Calculated properties

| Compound | Symmetry | System | Method | Remark | ³¹P isotropic hyperfine interaction a$_{iso}$ [MHz] | ³¹P anisotropic hyperfine coupling constant b (A∥ = a + 2b) [MHz] |
|---|---|---|---|---|---|---|
| zinc-blende GaP | F$\bar{4}$3m, No. 216 | copper dopant on a gallium site, charge -1, spin 1/2, about C1 symmetry, nucleus: P with 4 Ga at 2.36 to 2.38 Å, 5.89 Å from the atom with the most spin, mean of 2 alike | PBEsol on HSE06 geometries | the isotropic part lacks core polarization; in a test radical the isotropic part was over 25% off the all-electron value | 20.6 | 11.1 |
| zinc-blende InP | F-43m | vacancy of In next to interstitial H, charge -1, spin 1/2, about Cs symmetry, nucleus: P with 4 In at 2.56 to 2.57 Å, 4.05 Å from the atom with the most spin | PBEsol on HSE06 geometries | the isotropic part lacks core polarization; in a test radical the isotropic part was over 25% off the all-electron value | 26.1 | 16.6 |